At the DFT-r2SCAN level, a sheet of NbSnSe4 shows a WF of 5.52 eV. At the DFT-r2SCAN level, a sheet of NbWTe4 shows a WF of 5.07 eV.